Simulation summary

formula & space group & case & functional & net magnetization [μ_B/atom] & measured \\
\hline
FeSi (iron monosilicide) & P6/mmm, hexagonal & constrained to the FeGe lattice & DFT (LDA) & 0.56 & unstrained FeSi (phase not stated): saturation moment per atom = 0.1 μB (5 K, disordered alloy, per Fe atom, magnetisation measurements) \\
CrRh3 & Pm-3m & - & rVV10 & 0.30 & - \\
Re$_3$S$_3$Se$_2$Te & P3m1, trigonal & - & DFT (LDA) & 0.01 & - \\
K$_2$MoOBr$_5$ & I4mm, tetragonal & - & DFT-PBEsol & 0.11 & - \\
V2TiReS8 & Pmm2 & - & DFT (LDA) & 0.07 & - \\
C15 LaCo$_2$ & Fd-3m, cubic & - & rVV10 & 0.41 & - \\
TiAu$_5$ & Cmmm, orthorhombic & - & DFT (LDA) & 0.06 & - \\
AlCoRhNi & Pmmm, orthorhombic & - & hybrid DFT (HSE06) & 0.73 & - \\